Computed values

At the r2SCAN meta-GGA level, Li₃Pb₂ [P4/mmm, #123] shows a total magnetic moment per atom of 0.00 μB per atom. According to r2SCAN meta-GGA, BiTaOF₆ [P2₁/m, #11] has a total magnetic moment per atom of 0.00 μB per atom. At the r2SCAN+rVV10 level, NdBr3 [Cmcm] (remark: 4f moments left out) shows a total magnetic moment per atom of 0.00 μB per atom. According to r2SCAN meta-GGA, Th3CdN [Pm-3m] has a total magnetic moment per atom of 0.00 μB per atom. According to r2SCAN+rVV10, SCl₄ [Cmmm, #65] has a total magnetic moment per atom of 0.00 μB per atom. According to r2SCAN+rVV10, ordered Rb₀.₅Na₀.₅AlTe₂ [I422, #97] has a total magnetic moment per atom of 0.00 μB per atom. At the r2SCAN meta-GGA level, K2ZrAs2O6 [R-3m] shows a total magnetic moment per atom of 0.00 μB per atom. According to r2SCAN meta-GGA, TlCa6Cl13 [R-3] has a total magnetic moment per atom of 0.00 μB per atom. At the r2SCAN+rVV10 level, BaCuSb₂ [P4/nmm, #129] shows a total magnetic moment per atom of 0.00 μB per atom. At the r2SCAN meta-GGA level, LiSc2NiC4 [Immm] shows a total magnetic moment per atom of 0.00 μB per atom. At the r2SCAN meta-GGA level, Ti₅O₉(OH)₂ [C2, #5] shows a total magnetic moment per atom of 0.00 μB per atom. At the r2SCAN meta-GGA level, La2FeN3 [Immm] shows a total magnetic moment per atom of 0.00 μB per atom. At the r2SCAN meta-GGA level, Hg₆(PF₆)Te₄F₃ [I4/m, #87] shows a total magnetic moment per atom of 0.00 μB per atom. According to r2SCAN meta-GGA, BaFe₂Al₆Si₃ [P6/mmm, #191] has a total magnetic moment per atom of 0.00 μB per atom. At the r2SCAN meta-GGA level, Ge₂SiC₃ [Cmc2₁, #36] shows a total magnetic moment per atom of 0.00 μB per atom. At the r2SCAN+rVV10 level, Y₂Os₂I [R-3m, #166] shows a total magnetic moment per atom of 0.00 μB per atom.